DFT results

The (010) surface of MoPAs in Cmc21 (11.6 Å film) was studied in LDA (remark: doubtful: it includes the strain energy of another functional's geometry), where its surface energy per unit area equals 1.4 J m-2.
A neutral germanium-on-lead antisite defect (next to 2 Ge and 2 Pb) in GePb2 in I-4m2 (in the lead-rich limit, using a cell of 30 atoms) was studied in optB88-vdW (remark: doubtful: it includes the strain energy of another functional's geometry), where its defect formation energy equals -1.0 eV.
The (100) surface plane of ordered InSe0.5S0.5 in Pmn21 (4.0 Å slab) was studied in HSE06@PBE, where its calculated energy gap equals 1.9 eV.
The (0001) surface plane of hexagonal potassium antimonide (21.4 Å slab) was studied in PBE, where its valence band maximum below the vacuum level equals 2.4 eV. When K3Sb (phase not stated) is measured, the ionisation energy is 2.6 eV (film, effective photoemission threshold of photocathode).